Relaxed structures from a DFT study of interstitial Ru in Al2SbAs (P-4m2)

They can include metastable forms and reference structures, such as a clean host or a free molecule. Learned potentials proposed many of the starting structures, and made any amorphous part.

A periodic cell (Al48As24RuSb24, atomic moments summing to 1.7 μB), relaxed in r2SCAN+rVV10:
97
Lattice="0 8.3578 11.8363 8.3578 -12.5367 0 8.3578 12.5367 0" pbc="T T T"
Sb 4.184 -4.178 0.003
Sb 8.363 -4.184 0.002
Sb 12.539 -4.184 0
Sb 12.541 -0.001 0
Ru 2.094 2.089 0.005
Sb 8.364 8.36 0.002
Sb 8.347 12.518 0.001
Al 8.365 -10.449 1.593
Al 8.368 -6.263 1.611
Al 4.178 -2.097 1.611
Al 8.36 -2.092 1.594
Al 12.544 -2.092 1.594
Al 4.182 2.09 1.591
Al 8.358 2.086 1.595
Al 12.544 2.089 1.595
Al 4.177 6.274 1.612
Al 8.36 6.267 1.593
Al 12.543 6.266 1.594
Al 8.369 10.44 1.611
As 6.272 -6.269 2.962
As 10.451 -6.263 2.97
As 6.273 -2.092 2.962
As 10.452 -2.087 2.956
As 2.094 2.091 2.972
As 6.267 2.089 2.957
As 10.45 2.087 2.954
As 14.636 2.088 2.955
As 6.274 6.268 2.962
As 10.451 6.261 2.954
As 6.272 10.446 2.962
As 10.452 10.439 2.969
Al 6.273 -4.181 4.324
Al 10.452 -4.17 4.328
Al 2.095 -0.009 4.322
Al 6.272 -0.001 4.32
Al 10.451 0.001 4.321
Al 14.631 0 4.321
Al 2.093 4.189 4.326
Al 6.273 4.177 4.321
Al 10.451 4.174 4.32
Al 14.628 4.177 4.32
Al 10.45 8.345 4.324
Al 6.275 8.357 4.324
Sb 8.357 -8.356 5.918
Sb 8.362 -4.179 5.921
Sb 4.185 -0.001 5.918
Sb 8.362 0.002 5.915
Sb 12.542 0 5.916
Sb 4.186 4.179 5.918
Sb 8.363 4.173 5.916
Sb 12.54 4.176 5.917
Sb 4.187 8.355 5.919
Sb 8.364 8.351 5.922
Sb 12.54 8.35 5.918
Sb 8.364 12.539 5.917
Al 8.362 -6.269 7.518
Al 8.353 -2.086 7.513
Al 4.18 2.09 7.514
Al 8.364 2.088 7.516
Al 12.542 2.087 7.515
Al 4.183 6.267 7.517
Al 8.363 6.26 7.516
Al 12.541 6.262 7.516
Al 4.194 10.448 7.512
Al 8.369 10.447 7.51
Al 12.536 10.444 7.51
Al 8.364 14.629 7.513
As 6.268 -2.091 8.871
As 10.452 -2.09 8.864
As 6.27 2.091 8.874
As 10.453 2.084 8.88
As 2.094 6.271 8.882
As 6.273 6.264 8.878
As 10.451 6.264 8.877
As 14.629 6.265 8.879
As 6.279 10.446 8.87
As 10.452 10.446 8.879
As 6.274 14.628 8.876
As 10.45 14.627 8.879
Al 6.266 -0.005 10.226
Al 10.453 -0.003 10.243
Al 2.095 4.18 10.243
Al 6.273 4.176 10.244
Al 10.45 4.174 10.241
Al 14.63 4.177 10.245
Al 2.093 8.359 10.243
Al 6.281 8.362 10.227
Al 10.451 8.354 10.239
Al 14.624 8.362 10.229
Al 6.28 12.531 10.226
Al 10.452 12.537 10.24
Sb 8.346 0.016 11.835
Sb 4.199 8.339 11.835
Sb 8.364 8.355 11.835
Sb 8.362 12.533 11.835
Sb 12.543 12.534 11.834
Sb 4.2 12.555 11.835

A periodic cell (Al48As24RuSb24, charge -1, atomic moments summing to 0.9 μB), relaxed in r2SCAN+rVV10:
97
Lattice="0 8.3578 11.8363 8.3578 -12.5367 0 8.3578 12.5367 0" pbc="T T T"
Sb 4.182 -0.008 0.005
Sb 12.515 -0.047 0.035
Sb 8.359 4.207 0.002
Sb 0.003 0.044 0.056
Sb 8.318 8.502 0.124
Al 8.41 -10.286 1.547
Al 12.348 -2.202 1.548
Al 8.351 -6.22 1.603
Al 4.12 -2.099 1.602
Al 8.292 -2.069 1.595
Al 4.218 2.091 1.587
Al 8.386 2.109 1.599
Al 12.574 2.064 1.607
Al 4.159 6.24 1.577
Al 8.347 6.311 1.591
Al 12.526 6.254 1.591
Al 8.111 10.59 1.859
As 14.671 2.08 2.938
As 6.243 6.149 2.943
As 6.259 -6.275 2.958
As 10.442 -6.242 2.96
As 6.215 -2.11 2.956
As 10.343 -2.087 2.978
As 6.3 2.044 2.957
As 10.47 2.089 2.963
As 2.184 2.181 2.961
As 10.44 6.267 2.962
As 5.949 10.119 2.961
As 10.425 10.477 2.987
Ru 8.547 12.789 2.963
Al 6.391 12.283 4.071
Al 6.237 -4.192 4.326
Al 10.416 -4.172 4.339
Al 6.301 -0.033 4.324
Al 10.508 0.004 4.34
Al 6.26 4.105 4.334
Al 14.637 4.149 4.301
Al 2.108 4.218 4.334
Al 10.456 4.178 4.323
Al 10.416 8.372 4.312
Al 2.224 0.043 4.361
Al 6.143 8.155 4.367
Sb 12.693 -0.007 5.818
Sb 8.362 -8.349 5.907
Sb 8.323 -4.197 5.93
Sb 8.396 -0.024 5.913
Sb 4.181 4.191 5.948
Sb 8.36 4.167 5.915
Sb 12.552 4.186 5.91
Sb 8.301 8.326 5.876
Sb 12.504 8.348 5.922
Sb 8.392 12.542 5.871
Sb 4.256 0.013 5.977
Sb 4.106 8.316 5.993
Al 8.356 10.437 7.447
Al 8.343 -6.28 7.534
Al 8.354 -2.104 7.525
Al 8.348 2.069 7.496
Al 12.581 2.062 7.459
Al 8.345 6.264 7.507
Al 12.542 6.264 7.526
Al 12.54 10.429 7.53
Al 4.193 10.483 7.481
Al 8.359 14.62 7.477
Al 4.161 2.114 7.552
Al 4.142 6.247 7.585
As 10.463 2.059 8.805
As 6.268 -2.109 8.903
As 10.456 -2.105 8.865
As 6.266 2.099 8.882
As 2.052 6.25 8.93
As 6.265 6.276 8.894
As 10.436 6.261 8.868
As 14.623 6.278 8.907
As 10.429 10.433 8.861
As 6.282 10.456 8.852
As 6.29 14.64 8.87
As 10.416 14.634 8.9
Al 6.258 0.002 10.234
Al 10.471 -0.004 10.196
Al 10.422 4.136 10.177
Al 10.447 8.35 10.241
Al 6.267 8.378 10.238
Al 6.285 12.546 10.217
Al 10.438 12.525 10.232
Al 6.259 4.184 10.252
Al 14.655 4.184 10.269
Al 2.075 8.357 10.278
Al 14.625 8.352 10.309
Al 10.372 16.712 10.309
Sb 8.382 0.102 11.78
Sb 12.494 4.111 11.764
Sb 4.159 4.168 11.833
Sb 8.36 4.208 11.824
Sb 8.356 8.379 11.834
Sb 4.191 12.517 11.804
Sb 12.531 12.51 11.832

A periodic cell (Al48As24RuSb24, charge +1, atomic moments summing to 0.9 μB), relaxed in r2SCAN+rVV10:
97
Lattice="0 8.3578 11.8363 8.3578 -12.5367 0 8.3578 12.5367 0" pbc="T T T"
Sb 4.181 -4.153 0
Sb 8.364 -4.205 0.001
Sb 12.537 -4.205 0
Sb 0.036 0.032 0
Sb 4.146 0.028 -0.001
Ru 2.095 2.092 0.015
Al 8.392 -6.282 1.619
Al 4.15 -2.077 1.62
Al 8.357 -2.102 1.587
Al 12.544 -2.104 1.589
Al 8.36 2.092 1.588
Al 12.538 2.091 1.589
Al 4.153 6.257 1.619
Al 8.36 6.283 1.587
Al 12.542 6.281 1.587
Al 8.394 10.46 1.618
Al 8.371 -10.443 1.658
Al 4.168 2.093 1.655
As 6.278 -6.278 2.943
As 6.262 -2.08 2.944
As 10.449 -2.082 2.948
As 6.266 6.259 2.943
As 10.45 6.26 2.949
As 6.282 10.456 2.944
As 10.45 -6.266 2.993
As 2.091 2.092 3.024
As 6.272 2.093 2.963
As 10.448 2.095 2.951
As 14.625 2.093 2.963
As 10.45 10.443 2.995
Al 6.266 -4.18 4.299
Al 10.452 -4.157 4.326
Al 6.265 -0.002 4.319
Al 10.451 0.006 4.31
Al 14.63 -0.003 4.319
Al 6.27 4.186 4.326
Al 10.449 4.18 4.322
Al 14.627 4.185 4.326
Al 10.451 8.332 4.33
Al 6.276 8.356 4.3
Al 2.092 -0.021 4.363
Al 2.092 4.202 4.368
Sb 8.351 -4.186 5.898
Sb 4.191 0.005 5.931
Sb 8.361 0.014 5.899
Sb 12.54 0.012 5.903
Sb 4.193 4.174 5.936
Sb 8.36 4.187 5.916
Sb 12.539 4.185 5.917
Sb 4.193 8.35 5.901
Sb 8.355 8.346 5.909
Sb 12.547 8.344 5.909
Sb 8.349 12.541 5.927
Sb 8.348 16.712 5.933
Al 8.347 -6.263 7.511
Al 8.336 -2.086 7.469
Al 4.187 2.087 7.533
Al 8.352 2.095 7.503
Al 12.549 2.093 7.505
Al 4.194 6.273 7.513
Al 8.357 6.27 7.521
Al 12.543 6.27 7.521
Al 4.207 10.449 7.472
Al 8.377 10.439 7.498
Al 12.527 10.437 7.498
Al 8.356 14.624 7.529
As 6.269 -2.091 8.846
As 10.449 -2.089 8.811
As 6.277 10.446 8.845
As 6.282 2.085 8.893
As 10.449 2.096 8.856
As 2.09 6.266 8.857
As 6.268 6.278 8.894
As 10.449 6.264 8.879
As 14.631 6.278 8.894
As 10.451 10.445 8.875
As 6.262 14.621 8.892
As 10.449 14.63 8.882
Al 6.281 -0.03 10.219
Al 10.451 -0.004 10.17
Al 2.093 4.185 10.24
Al 6.272 4.18 10.249
Al 10.45 4.175 10.239
Al 14.628 4.18 10.248
Al 2.091 8.364 10.173
Al 6.262 8.39 10.224
Al 10.45 8.354 10.235
Al 14.634 8.389 10.224
Al 6.264 12.507 10.218
Al 10.451 12.538 10.237
Sb 8.396 -0.028 11.831
Sb 12.55 8.35 11.835
Sb 8.35 8.352 11.832
Sb 4.15 12.511 11.831
Sb 8.347 12.544 11.83
Sb 12.555 12.543 11.831
Sb 8.363 16.743 11.835

A periodic cell (Al48As24RuSb24, atomic moments summing to 1.7 μB), relaxed in r2SCAN+rVV10 with forces of up to 0.13 eV/Å left:
97
Lattice="0 8.3578 11.8363 8.3578 -12.5367 0 8.3578 12.5367 0" pbc="T T T"
Sb 8.36 -8.357 0.007
Sb 4.181 -4.178 0.004
Sb 8.354 -4.179 0.003
Sb 12.534 -4.179 0.007
Sb 4.185 0.004 0.005
Sb 8.351 0.003 0.004
Sb 12.535 -0.001 0.004
Sb 4.173 4.176 0.004
Sb 8.361 4.18 0.009
Sb 12.535 4.176 0.006
Sb 8.362 8.36 0
Sb 8.357 12.535 0.004
Al 8.36 -10.45 1.595
Al 8.353 -6.267 1.594
Al 4.184 -2.088 1.596
Al 8.36 -2.088 1.594
Al 12.541 -2.091 1.601
Al 4.183 2.091 1.603
Al 8.361 2.091 1.602
Al 12.542 2.086 1.597
Al 4.174 6.265 1.593
Al 8.373 6.271 1.593
Al 12.547 6.268 1.592
Al 8.36 10.445 1.599
As 6.273 6.271 2.946
As 6.27 -6.269 2.969
As 10.444 -6.27 2.952
As 6.272 -2.085 2.964
As 10.448 -2.091 2.965
As 2.088 2.089 2.965
As 6.272 2.098 2.97
As 10.454 2.089 2.965
As 14.63 2.086 2.967
As 10.457 6.267 2.953
As 6.271 10.441 2.97
As 10.451 10.446 2.964
Al 6.27 -4.176 4.327
Al 10.447 -4.189 4.314
Al 2.091 -0.001 4.328
Al 6.268 0.005 4.331
Al 10.449 -0.001 4.329
Al 14.626 -0.005 4.331
Al 2.088 4.186 4.313
Al 6.271 4.19 4.335
Al 10.448 4.186 4.314
Al 14.628 4.175 4.33
Al 6.269 8.35 4.332
Al 10.45 8.348 4.314
Sb 8.362 -4.175 5.92
Sb 4.176 0.002 5.928
Sb 8.358 0.004 5.926
Sb 12.534 -0.006 5.928
Sb 0.005 4.179 5.92
Sb 4.164 4.164 5.927
Sb 8.371 4.163 5.929
Sb 12.53 4.176 5.918
Sb 4.165 8.371 5.925
Sb 8.371 8.372 5.929
Sb 12.532 8.355 5.918
Sb 8.359 12.532 5.926
Ru 6.265 6.263 5.986
Al 8.362 -6.267 7.512
Al 8.361 -2.089 7.514
Al 4.192 2.083 7.531
Al 8.352 2.083 7.531
Al 12.539 2.088 7.515
Al 4.177 6.269 7.52
Al 8.366 6.267 7.521
Al 12.54 6.266 7.512
Al 4.192 10.447 7.53
Al 12.54 10.443 7.513
Al 8.353 10.451 7.533
Al 8.363 14.625 7.513
As 6.27 -2.095 8.881
As 10.45 -2.091 8.881
As 6.271 2.075 8.898
As 10.449 2.088 8.883
As 2.091 6.271 8.881
As 6.269 6.266 8.898
As 10.451 6.268 8.883
As 14.629 6.265 8.88
As 10.451 10.446 8.883
As 6.271 10.458 8.897
As 6.272 14.627 8.881
As 10.451 14.622 8.883
Al 10.447 -0.003 10.244
Al 2.096 4.178 10.24
Al 6.268 4.166 10.243
Al 10.447 4.178 10.245
Al 14.627 4.177 10.247
Al 2.095 8.359 10.247
Al 6.269 8.366 10.242
Al 10.444 8.357 10.247
Al 14.627 8.353 10.245
Al 10.448 12.534 10.247
Al 6.271 -0.014 10.254
Al 6.27 12.545 10.255

A periodic cell (Al24As12RuSb12, atomic moments summing to 1.7 μB), relaxed in r2SCAN+rVV10 with forces of up to 0.11 eV/Å left:
49
Lattice="-4.1789 -8.3578 -5.9181 4.1789 -8.3578 5.9181 -8.3578 4.1789 5.9181" pbc="T T T"
As -2.11 -10.409 -2.964
As -6.3 -6.255 -2.958
As -2.127 -6.243 -2.964
Al -2.092 -12.518 -1.585
Al -6.284 -8.344 -1.599
Al -2.129 -8.327 -1.605
Al -6.305 -4.167 -1.599
Al -2.138 -4.162 -1.595
Sb -0.014 -12.509 0.006
Sb -8.373 -8.339 -0.001
Sb -4.202 -8.338 0
Sb -0.037 -8.345 -0.012
Sb -8.388 -4.159 0.004
Sb -4.218 -4.171 0.001
Sb -0.027 -4.144 -0.032
Al -0.038 -14.599 1.595
Al -4.204 -10.421 1.587
Al -0.034 -10.422 1.596
Al -8.381 -6.252 1.591
Al -4.213 -6.253 1.596
Al -0.027 -6.268 1.572
Al -8.393 -2.068 1.594
Al -4.216 -2.09 1.594
Al -0.032 -2.02 1.561
As -6.286 -10.429 2.96
As -2.118 -10.44 2.958
As 2.054 -10.435 2.961
As -6.296 -6.253 2.96
As -2.131 -6.268 2.964
As 2.077 -6.263 2.955
Ru -0.065 -4.125 2.96
As -6.303 -2.074 2.962
As -2.131 -2.072 2.961
Al -6.288 -12.519 4.313
Al -2.116 -8.357 4.323
Al -6.289 -8.34 4.318
Al 2.048 -8.346 4.314
Al -6.305 -4.163 4.315
Al -6.276 0.013 4.324
Al -2.167 -4.176 4.359
Sb -0.029 -8.36 5.92
Sb -4.204 -8.339 5.92
Sb 4.148 -8.31 5.895
Sb -4.237 -4.165 5.943
Sb -0.032 -4.171 5.947
Al -4.212 -6.262 7.524
Al -0.028 -6.279 7.508
Al -4.194 -2.061 7.514
As -2.115 -6.255 8.879

A periodic cell (Al24As12RuSb12, charge +2), relaxed in HSE06:
49
Lattice="-4.1789 -8.3578 -5.9181 4.1789 -8.3578 5.9181 -8.3578 4.1789 5.9181" pbc="T T T"
As -2.094 -10.493 -2.941
As -6.313 -6.27 -2.922
Al -2.108 -4.155 -1.65
Al -2.101 -12.587 -1.593
Al -6.268 -8.379 -1.584
Al -2.107 -8.408 -1.628
Al -6.26 -4.14 -1.621
Sb -4.171 -12.518 0.03
Sb -8.342 -8.36 0.032
Sb -4.177 -8.358 0.004
Sb -8.388 -4.154 -0.017
Sb -4.18 -4.196 -0.021
Sb -0.032 -4.177 -0.024
Al -0.084 -14.636 1.63
Al -4.134 -10.434 1.624
Al 0.057 -10.428 1.591
Al -8.397 -6.262 1.614
Al -4.165 -6.268 1.584
Al -0.047 -6.271 1.58
Al -8.289 -2.091 1.626
Al -4.147 -2.101 1.566
Al 0.018 -2.11 1.615
As -2.04 -10.448 2.929
As 2.052 -6.267 2.939
As -6.274 -6.204 2.921
As -10.463 -2.105 2.857
As 2.101 -10.409 2.979
As -2.106 -6.274 2.982
As -6.221 -2.083 2.966
As -2.077 -2.088 2.952
As -6.251 -10.421 3.076
Al -6.259 -12.619 4.271
Al -2.077 -8.389 4.298
Al -6.275 -8.25 4.277
Al 2.087 -8.305 4.319
Al -6.251 -4.156 4.342
Al -2.068 -4.174 4.323
Al -6.263 -0.015 4.352
Sb -8.304 -12.523 5.908
Ru -6.257 -10.451 5.934
Sb -8.318 -8.39 5.918
Sb -4.223 -8.374 5.895
Sb 0.001 -8.36 5.918
Sb -8.371 -4.176 5.886
Sb -4.15 -4.174 5.94
Al -4.209 -6.268 7.527
Al -0.006 -6.271 7.495
Al -4.2 -2.091 7.567
As -2.096 -6.322 8.85

A periodic cell (Al24As12RuSb12, charge +1, net moment 1 μB), relaxed in HSE06:
49
Lattice="-4.1789 -8.3578 -5.9181 4.1789 -8.3578 5.9181 -8.3578 4.1789 5.9181" pbc="T T T"
As -2.075 -10.463 -2.911
As -6.281 -6.259 -2.947
As -2.083 -6.264 -2.877
Al -2.059 -12.587 -1.597
Al -6.271 -8.357 -1.598
Al -2.082 -8.388 -1.554
Al -6.28 -4.144 -1.616
Al -2.097 -4.147 -1.547
Sb -4.188 -8.351 0.005
Sb -8.366 -8.335 -0.011
Sb -12.47 -4.152 0.008
Sb -4.212 -4.178 0.012
Sb 0.002 -4.156 0.032
Sb -8.406 -4.144 -0.026
Al -4.146 -10.454 1.56
Al 0.068 -10.455 1.619
Al -4.184 -6.269 1.595
Al -0.017 -6.271 1.602
Al -8.405 -6.248 1.593
Al -8.38 -2.084 1.648
Al -4.182 -2.083 1.589
Al 0.034 -2.074 1.641
Al 0.02 -14.623 1.675
As -6.267 -10.453 2.893
As -2.063 -10.455 2.917
As -6.296 -6.251 2.925
As 2.117 -10.43 3.011
As -2.101 -6.284 2.97
As -6.274 -2.082 2.961
As -2.087 -2.08 2.953
Al -6.273 -12.546 4.235
Al -6.279 -8.359 4.233
Al -2.09 -8.396 4.3
Al 2.114 -8.31 4.334
Al -6.273 -4.18 4.312
Al -2.074 -4.18 4.306
Al -6.286 0.006 4.323
Ru -6.26 -10.446 5.934
Sb -8.298 -8.39 5.926
Sb -4.23 -8.383 5.881
Sb 0.002 -8.359 5.91
Sb -8.34 -4.192 5.936
Sb -4.172 -4.203 5.895
Sb 0.022 -4.188 5.902
Al -4.215 -6.284 7.507
Al 0.001 -6.271 7.495
Al -4.201 -2.095 7.468
As -2.104 -6.291 8.838
As -6.262 -2.095 8.853

A periodic cell (Al24As12RuSb12, net moment 2 μB), relaxed in HSE06:
49
Lattice="-4.1789 -8.3578 -5.9181 4.1789 -8.3578 5.9181 -8.3578 4.1789 5.9181" pbc="T T T"
As -2.093 -10.459 -2.951
As -6.257 -6.269 -2.964
As -2.084 -6.272 -2.942
Al -2.092 -12.557 -1.605
Al -6.267 -8.357 -1.599
Al -2.091 -8.375 -1.597
Al -6.261 -4.169 -1.614
Al -2.088 -4.171 -1.596
Sb -0.009 -12.531 0
Sb -4.178 -8.355 0.003
Sb -8.357 -8.349 0
Sb -8.337 -4.187 0
Sb -4.18 -4.18 -0.001
Sb 0.002 -4.177 0.002
Sb -0.006 -0.021 -0.002
Al 0.011 -14.635 1.592
Al -4.165 -10.446 1.591
Al 0.019 -10.447 1.597
Al -8.371 -6.267 1.602
Al -4.183 -6.267 1.595
Al -0.01 -6.271 1.584
Al -8.358 -2.084 1.59
Al -4.186 -2.09 1.59
Al 0.002 -2.095 1.606
As -6.266 -10.446 2.943
As -2.078 -10.444 2.949
As 2.094 -10.444 2.969
As -6.273 -6.277 2.961
As -2.09 -6.268 2.958
As -6.273 -2.087 2.962
As -2.094 -2.09 2.959
Al -6.262 -12.533 4.321
Al -6.26 -8.363 4.323
Al -2.085 -8.363 4.311
Al 2.088 -8.345 4.316
Al -6.268 -4.183 4.316
Al -2.093 -4.178 4.32
Al -6.268 0.008 4.319
Ru -6.264 -10.446 5.923
Sb 0.002 -8.357 5.917
Sb -4.161 -8.335 5.922
Sb -8.356 -4.184 5.917
Sb -4.181 -4.179 5.918
Sb 0.001 -4.178 5.917
Al -4.184 -6.257 7.523
Al 0.004 -6.266 7.51
Al -4.188 -2.086 7.504
As -2.085 -6.26 8.877
As -6.273 -2.094 8.863

A periodic cell (Al24As12RuSb12, charge -1, net moment 1 μB), relaxed in HSE06:
49
Lattice="-4.1789 -8.3578 -5.9181 4.1789 -8.3578 5.9181 -8.3578 4.1789 5.9181" pbc="T T T"
Ru -4.003 -8.075 -2.965
As -6.254 -6.314 -3.024
Al -6.154 -8.611 -1.861
Al -6.289 -4.264 -1.662
Al -2.103 -12.483 -1.62
Al -1.963 -8.324 -1.57
Al -2.03 -4.131 -1.522
Sb -8.21 -8.364 -0.1
Sb -4.165 -8.401 -0.072
Sb -4.218 -4.244 -0.066
Sb 0.016 -16.627 0.046
Sb -8.339 -4.182 -0.001
Sb 0.028 -3.984 0.13
Al 0.04 -14.442 1.541
Al -4.191 -10.486 1.524
Al -8.352 -6.303 1.548
Al -4.19 -6.322 1.528
Al 0.016 -10.39 1.63
Al 0.021 -6.161 1.611
Al -4.35 -2.199 1.555
Al -8.382 -2.089 1.597
Al -0.213 -1.908 1.845
As -2.111 -10.509 2.928
As -2.104 -6.385 2.917
As -6.255 -6.264 2.927
As -10.418 -6.223 2.949
As -2.37 -2.412 2.949
As -6.254 -10.451 2.951
As 2.091 -10.417 3.02
As -6.343 -2.073 3
As -10.392 -1.99 2.997
Al -2.099 -8.438 4.297
Al -6.239 -8.343 4.29
Al -6.252 -4.187 4.317
Al -6.267 -12.533 4.351
Al 2.104 -8.318 4.376
Al -2.184 -4.385 4.351
Al -6.258 0.025 4.398
Sb -4.17 -8.356 5.921
Sb -0.025 -8.423 5.928
Sb -8.344 -8.226 5.867
Sb -0.032 -4.24 5.879
Sb -4.213 -4.211 5.988
Sb -8.288 -4.103 5.981
Al -0.004 -6.319 7.5
Al -4.164 -2.045 7.487
Al -4.197 -6.289 7.565
As -2.087 -6.27 8.899
As -6.244 -2.06 8.894

A periodic cell (Al24As12RuSb12, charge +4), relaxed in HSE06:
49
Lattice="-4.1789 -8.3578 -5.9181 4.1789 -8.3578 5.9181 -8.3578 4.1789 5.9181" pbc="T T T"
As -2.142 -10.392 -3.018
Ru -4.203 -8.358 -3.031
As -6.192 -6.321 -2.954
As -2.144 -6.311 -3.03
Al -2.168 -4.179 -1.653
Al -2.177 -12.518 -1.637
Al -2.055 -8.359 -1.558
Al -6.166 -4.162 -1.584
Al -6.341 -8.363 -1.492
Sb -8.288 -4.191 -0.053
Sb -4.143 -12.585 0.041
Sb -4.177 -8.378 -0.025
Sb -4.127 -4.138 0.037
Al -4.17 -6.241 1.546
Al -0.011 -2.235 1.545
Al -8.329 -2.128 1.546
Al -0.02 -14.448 1.553
Al -4.171 -10.504 1.579
Al -8.339 -6.217 1.566
Al -4.151 -2.033 1.587
Al 0.016 -10.418 1.696
Al -0.005 -6.297 1.708
As -6.26 -10.455 2.94
As -6.252 -6.275 2.905
As -6.25 -2.095 2.917
As -2.091 -10.445 2.951
As -2.114 -6.282 2.964
As -2.01 -2.044 2.96
Al -6.157 -4.187 4.241
Al -6.181 -12.538 4.309
Al -6.182 -8.354 4.255
Al -2.107 -8.37 4.335
Al 2.041 -8.348 4.335
Al -6.214 -0.011 4.253
Al -2.015 -4.205 4.351
Sb -8.344 -8.22 5.744
Sb -8.263 -4.169 5.823
Sb -8.36 -0.125 5.763
Sb -8.336 -12.494 5.908
Sb -4.189 -8.361 5.936
Sb -0.016 -8.357 5.906
Sb -4.134 -4.165 5.883
Sb -4.247 -0.001 5.974
Al -4.128 -6.257 7.482
Al 0.02 -6.327 7.519
Al -4.16 -2.117 7.509
As -2.067 -6.261 8.872
As -6.209 -6.243 8.857
As -6.235 -2.091 8.877

A periodic cell (Al24As12RuSb12, charge -2), relaxed in HSE06:
49
Lattice="-4.1789 -8.3578 -5.9181 4.1789 -8.3578 5.9181 -8.3578 4.1789 5.9181" pbc="T T T"
Sb -4.143 -8.347 -5.798
Al -4.377 -6.305 -4.063
Ru -3.641 -8.349 -3.037
As -6.626 -6.099 -3.041
As -2.006 -6.235 -2.841
Al -5.944 -8.373 -2.162
Al -2.015 -12.517 -1.566
Al -6.448 -4.122 -1.645
Al -1.783 -8.387 -1.509
Al -2.034 -4.188 -1.488
Sb -8.057 -8.362 -0.187
Sb -4.096 -8.37 -0.185
Sb -4.295 -4.216 -0.121
Sb 0.02 -12.637 0.12
Sb -8.414 -4.161 0.084
Sb 0.073 -4.084 0.13
Al -4.229 -10.416 1.46
Al -8.288 -6.365 1.534
Al -4.182 -6.314 1.458
Al -4.404 -2.158 1.497
Al 0.079 -6.228 1.646
Al 0.014 -10.51 1.664
Al -8.407 -2.059 1.655
Al -0.15 -2.056 1.845
As -2.408 -2.272 2.849
As -6.259 -10.435 2.941
As -2.165 -10.421 2.892
As -6.207 -6.297 2.933
As -2.109 -6.303 2.869
As -10.27 -6.306 2.983
As -6.338 -2.064 3.008
As 2.06 -10.438 3.084
Al -2.215 -4.242 4.248
Al -6.288 -8.366 4.346
Al -2.15 -8.349 4.258
Al -6.196 -4.198 4.299
Al -6.305 -12.508 4.366
Al -6.181 0.025 4.418
Al 2.114 -8.335 4.455
Sb -0.074 -4.139 5.769
Sb -4.19 -8.348 5.935
Sb -0.095 -8.346 5.905
Sb -4.177 -4.189 5.985
Sb -8.159 -4.202 6.057
Al -0.254 -6.18 7.411
Al -4.155 -1.996 7.455
Al -4.277 -6.275 7.572
As -2.204 -6.256 8.924
As -6.195 -2.094 8.935

A periodic cell (Al24As12RuSb12, charge +3, net moment 1 μB), relaxed in HSE06:
49
Lattice="-4.1789 -8.3578 -5.9181 4.1789 -8.3578 5.9181 -8.3578 4.1789 5.9181" pbc="T T T"
As -2.14 -10.392 -3.01
Ru -4.183 -8.359 -3.003
As -6.191 -6.322 -2.959
As -2.145 -6.312 -3.023
Al -2.16 -12.523 -1.632
Al -6.164 -4.164 -1.595
Al -2.151 -4.179 -1.646
Al -6.34 -8.36 -1.496
Al -2.03 -8.359 -1.545
Sb -8.285 -4.188 -0.061
Sb -4.148 -12.582 0.036
Sb -4.177 -8.374 -0.019
Sb -4.13 -4.143 0.035
Al -0.013 -14.482 1.522
Al -0.003 -2.202 1.515
Al -8.33 -2.133 1.546
Al -4.171 -10.502 1.583
Al 0.017 -10.424 1.645
Al -8.34 -6.213 1.564
Al -4.172 -6.241 1.561
Al -4.15 -2.034 1.591
Al -0.002 -6.282 1.658
As -6.259 -10.45 2.942
As -2.083 -10.447 2.942
As -6.257 -6.273 2.92
As -6.249 -2.094 2.924
As -2.102 -6.277 2.956
As -2.006 -2.041 2.957
Al -6.186 -12.539 4.301
Al -6.203 -8.355 4.269
Al -2.109 -8.371 4.325
Al 2.05 -8.356 4.326
Al -6.186 -4.182 4.255
Al -2.023 -4.201 4.344
Al -6.23 -0.006 4.259
Sb -8.353 -8.248 5.782
Sb -8.363 -0.094 5.796
Sb -8.332 -12.499 5.908
Sb -4.186 -8.365 5.937
Sb -0.015 -8.361 5.899
Sb -8.266 -4.168 5.874
Sb -4.139 -4.167 5.884
Sb -4.245 0.003 5.972
Al -4.136 -6.256 7.479
Al 0.022 -6.329 7.516
Al -4.165 -2.116 7.506
As -6.223 -6.255 8.855
As -2.065 -6.263 8.869
As -6.245 -2.091 8.875

A periodic cell (Al24As12RuSb12), relaxed in HSE06:
49
Lattice="-4.1789 -8.3578 -5.9181 4.1789 -8.3578 5.9181 -8.3578 4.1789 5.9181" pbc="T T T"
Al -3.835 -6.262 -4.222
As -6.152 -6.255 -3.028
As -2.059 -10.429 -2.869
As -2.063 -6.247 -2.525
Al -2.022 -12.581 -1.581
Al -6.268 -8.316 -1.628
Al -6.284 -4.18 -1.632
Al -2.06 -8.422 -1.396
Al -2.079 -4.087 -1.373
Sb -8.435 -4.122 -0.076
Sb -4.229 -8.368 0.037
Sb -12.43 -4.137 0.008
Sb -4.257 -4.142 0.061
Sb 0.063 -4.122 0.112
Al -8.441 -6.217 1.545
Al -4.155 -10.478 1.561
Al -4.192 -6.263 1.595
Al -0.001 -6.271 1.632
Al -4.263 -2.058 1.633
Al 0.103 -10.508 1.652
Al -8.708 -2.081 1.651
Al 0.048 -2.021 1.681
As -6.294 -10.483 2.812
As -2.058 -10.471 2.92
As -6.328 -6.239 2.884
As -6.429 -2.074 2.89
As 2.151 -10.456 3.05
As -2.106 -6.287 2.975
As -2.116 -2.065 2.953
Al -6.292 -8.366 4.15
Al -6.287 -12.57 4.169
Al -2.097 -8.407 4.313
Al -6.306 -4.156 4.265
Al -2.075 -4.174 4.306
Al -6.317 -0.012 4.282
Al 2.147 -8.318 4.356
Ru -6.252 -10.45 5.674
Sb -4.269 -8.408 5.834
Sb -8.253 -8.408 5.919
Sb 0.012 -8.367 5.906
Sb -4.202 -4.216 5.853
Sb 0.035 -4.197 5.887
Sb -4.207 0.041 5.858
Sb -8.279 -4.221 6.012
Al -4.213 -2.093 7.408
Al -4.225 -6.316 7.466
Al 0.065 -6.277 7.492
As -2.094 -6.315 8.782
As -6.236 -2.097 8.865
